Calculated properties

compound & theory & remark & result \\
\hline
Fm-3m VN(100) on I4/mmm Ba2ZrO4(001) & r²SCAN+rVV10 & this method failed a lab check: work of separation & work of separation 0.975 J/m² \\
I4/mmm Nd2O2Te(101) on I4/mmm Dy2O2Te(101), fit 2 & r²SCAN+rVV10 & - & work of separation 2.52 J/m²; shortest distance across 2.21 Å; interface dipole -0.552 eV \\
monoclinic InGa$_3$N$_4$(010) [wurtzite (11-20)] on orthorhombic Ca$_3$Ti$_2$O$_7$(100) & r²SCAN+rVV10 & - & work of separation 2.29 J/m²; shortest distance across 2.02 Å; interface dipole 3.16 eV \\
cubic MgAg(100) on SiC(110) (F$\bar{4}$3m) & r²SCAN+rVV10 & this method failed a lab check: work of separation & work of separation 2.07 J/m² \\
Fm-3m RbI(100) on Fd-3m Si(100), fit 3 & r²SCAN+rVV10 & - & work of separation 0.326 J/m²; shortest distance across 3.04 Å; interface dipole -2.40 eV \\
HfO$_2$(100) (Pca2$_1$) on tetragonal AgYTe$_2$(001) & r²SCAN+rVV10 & - & work of separation 0.750 J/m²; shortest distance across 2.31 Å; interface dipole -0.276 eV \\
cubic ZnAl$_2$O$_4$(110) on cubic NbFeSb(110) & r²SCAN+rVV10 & - & work of separation 2.11 J/m²; shortest distance across 1.93 Å; interface dipole 0.534 eV \\
cubic YH$_2$(111) on cubic YPo(100), fit 2 & r²SCAN+rVV10 & - & work of separation 0.659 J/m²; shortest distance across 2.27 Å; contact potential -0.320 eV \\
hexagonal Ta$_3$AlC$_2$(0001) on cubic ZrIr$_3$(111) & r²SCAN+rVV10 & - & work of separation 5.64 J/m²; shortest distance across 2.49 Å; contact potential 0.116 eV \\
cubic MgS(100) on orthorhombic Ba$_3$GeO(010) & r²SCAN+rVV10 & - & work of separation 0.725 J/m²; shortest distance across 1.95 Å; interface dipole 1.16 eV \\
cubic Al(110) on orthorhombic Ba$_3$P$_4$(010) & r²SCAN+rVV10 & this method failed a lab check: work of separation & work of separation 0.883 J/m² \\
cubic Na(100) on cubic UO$_3$(100) & r²SCAN+rVV10 & this method failed a lab check: work of separation & work of separation 1.91 J/m² \\